Relaxed structures from a DFT study of the gas-phase protolysis AlH(CH3)Cl + HCl → AlHCl2 + CH4

They can include metastable forms and fragments. Learned potentials proposed many of the starting structures.

The reactants' complex (1 Al, 1 C, 2 Cl and 5 H atoms, singlet), relaxed in ωB97X-D3(BJ):
9
pbc="F F F"
Al 0.568 -0.568 0.179
C -1.043 -0.363 -0.881
H -1.533 -1.34 -1.036
H -1.777 0.295 -0.388
H -0.826 0.053 -1.88
Cl 0.317 -0.692 2.303
H 1.947 -1.111 -0.364
Cl 1.249 1.949 0.399
H 1.097 1.776 1.668
